Task: estimate the PET-OMAD-S (machine-learned potential) result for KGaS2 (potassium thiogallate) (space group No. 15).
Answer: cell volume per atom 26.2 Å^3/atom

Q: What does r²SCAN give for Pb3Ge2Se2Te3 (space group No. 160) (remark: doubtful)?
A: The reciprocal of the direction-averaged inverse hole effective mass is 0.184 mₑ.

Task: estimate the GGA-PBEsol result for Sr2Au3Si (space group No. 166).
Answer: cell volume per atom 21.3 Å^3/atom

Q: What does MS1 give for KAgRbIrH6 (space group F-43m)?
A: The theoretical E_gap is 2.50 eV.

Task: estimate the HSE result for NbCr2Si (space group No. 40) (on the lattice of Ta2NbSi).
Answer: net magnetization 1.32 μB/atom

Task: estimate the PET-OMat-S (machine-learned potential) result for Ge3S2BrCl (space group No. 8).
Answer: cell volume per atom 28.5 Å^3/atom

Task: estimate the r²SCAN result for stannite Cu2CdGeSe4 (space group I-42m) (-3.6% biaxial strain in the (001) plane, other dimensions held).
Answer: softest optical mode frequency at q = 0 (negative if unstable) 34.61 1/cm

Task: estimate the GGA-PBEsol result for AgPbTeF (space group No. 129).
Answer: C33 65.09 GPa, C44 26.23 GPa, VRH Poisson's ratio 0.336, longitudinal sound velocity v_l (polycrystalline) 3.168 km s⁻¹, transverse sound velocity v_t of the polycrystalline aggregate 1.574 km s⁻¹ and Debye temperature from elastic wave velocities 188.3 K

Q: What does LC-ωPBE give for GaBP2 (space group No. 115)?
A: The cell volume per atom is 15.1 Å^3/atom.

Q: What does r²SCAN give for SrZn4Pd (space group No. 187)?
A: The volumetric mass density is 6.890 g/cm3, the nearest-neighbor distance averaged over all atoms is 2.728 Å, the cell parameter a is 5.460 Å, the c-axis length is 4.253 Å, the average distance between Zn and its 6 nearest neighbours is 2.665 Å and the average distance between Pd and its 6 nearest neighbours is 2.641 Å.

Q: What does MACE-MPA-0 (machine-learned potential) give for Nb2TiAu2 (space group I4/mmm)?
A: The cell volume per atom is 17.5 Å^3/atom.

Task: estimate the GGA-PBEsol result for In3BSb4 (space group No. 121).
Answer: C44 34.31 GPa, VRH Poisson's ratio 0.282, empirical Vickers hardness estimate 4.023 GPa, longitudinal sound velocity v_l (polycrystalline) 3.845 km s⁻¹, transverse sound velocity v_t of the polycrystalline aggregate 2.119 km s⁻¹ and Debye temperature from elastic wave velocities 227.6 K